Formula & System & Functional & Remark & Relative energy of substitutional Au, referenced to the most stable Au state there [eV] \\
\hline
gold diffusion along the coincidence-site-lattice interface between rhodium (111) and titanium-terminated TiN(111) & 16:13 supercell match, relative rotation 13.9°, with the strain (-0.4% and -0.4%) applied to TiN & RPBE & the same calculation in r2SCAN missed its lab check; an idealized interface & 0.00 \\